rhombohedral NaLiMgCoF6 [#146] by rVV10+U (remark: doubtful: it includes the strain energy of another functional's geometry) → alloy formation enthalpy from the R3 parent compounds Li2MgCoF6 and Na2MgCoF6 14.69 meV/atom